Computed values

compound	case	functional	remark	mean high-frequency relative permittivity
P21/c-phase Hf0.5Zr0.5O2 with 6.25% of cation sites Y, 3.12% of cation sites Ce and 1.56% of O sites vacant to compensate charge	cell and ions relaxed to zero stress, single Zr15Hf14Y2CeO63 SQS cell	DFT-PBEsol	not checked against measurements	5.11
polar o-Hf0.5Zr0.5O2 co-doped on the cation sublattice with Ga (12.5%) and Ta (12.5%)	cell and ions relaxed to zero stress, single Hf12Zr12Ga4Ta4O64 SQS cell	DFT (LDA)	not checked against measurements	5.38
polar Pca2₁ phase of ZrO2 with 6.25 cat.% Ga and compensating vacancies on 1.56% of O sites	cell and ions relaxed to zero stress, single Zr30Ga2O63 SQS cell	DFT-PBEsol	not checked against measurements	5.44
charge-compensated La-doped tetragonal Hf0.5Zr0.5O2 (P42/nmc) with La on 12.5% of cation sites and vacancies on 3.12% of O sites	epitaxial constraint: polar phase (001), biaxial strain 0%, orientation of lowest energy for this phase, 1 SQS, Hf14Zr14La4O62	DFT-r2SCAN	not checked against measurements; the tetragonal cell is distorted, and is tetragonal only on average	4.80